| Compound | Case | Functional | Remark | Result |
|---|---|---|---|---|
| Cl-covered Si(001)-2×1 | reaction BH3(g) + Cl* → BH2* + HCl(g) (exchange with a surface group; the two bonds swap partners) at a surface Si atom, 2.36 nm² cell | HSE06-D3(BJ)//r²SCAN+rVV10 | not checked against measurements | reactant E_ad (negative for exothermic adsorption) -0.23 eV; final-state energy with the by-product desorbed, referenced to the isolated reactants 0.67 eV; ΔE (separated reactants → adsorbed products, before desorption) 0.20 eV; desorption energy of the gaseous byproduct 0.47 eV |
| clean Si(001)-(2×1) | reaction SiH4(g) → SiH3* + H* (dissociative adsorption; SiH3 goes to the Ge atom and H to the Si atom) at the two atoms of one dimer (bare Si and bare Ge), 2.36 nm² surface cell | rev-vdW-DF2//r²SCAN+rVV10 | not checked against measurements | pre-reaction adsorption energy, negative when bound -0.43 eV; energy change on going from the separated reactants to the product -1.67 eV |